r²SCAN+rVV10 predicts that La7GaCl12 (R-3) has a 4p orbital population per Ga atom (occupied states) of 2.3, a DOS-weighted average of E − E_VBM over occupied Ga 4p states of -1.22 eV, a 3p orbital population per Cl atom (occupied states) of 5.4 and a DOS-weighted average of E − E_VBM over occupied Cl 3p states of -5.66 eV.
DFT-r2SCAN predicts that Ag1 Hf2 In3 (P4/mmm, No. 123) has a 5d orbital population per Hf atom (occupied states) of 3.1, an occupied Hf 5d band center relative to the Fermi level of -1.88 eV, a 4d orbital population per Ag atom (occupied states) of 9.8, an occupied Ag 4d band center relative to the Fermi level of -5.50 eV, a 5s orbital population per In atom (occupied states) of 1.1 and an occupied In 5s band center relative to the Fermi level of -6.43 eV.
DFT-r2SCAN gives Hf4CoRu3 (Pmmm) a 5d orbital population per Hf atom (occupied states) of 2.9, an occupied Hf 5d band center relative to the Fermi level of -2.83 eV, a 3d orbital population per Co atom (occupied states) of 7.8, an occupied Co 3d band center relative to the Fermi level of -2.35 eV, a 4d orbital population per Ru atom (occupied states) of 7.4 and an occupied Ru 4d band center relative to the Fermi level of -2.79 eV.
DFT-r2SCAN gives Cu1 Pd7 (Fm-3m, No. 225) a 4d orbital population per Pd atom (occupied states) of 9.3, an occupied Pd 4d band center relative to the Fermi level of -2.62 eV, a 3d orbital population per Cu atom (occupied states) of 9.8 and an occupied Cu 3d band center relative to the Fermi level of -1.76 eV.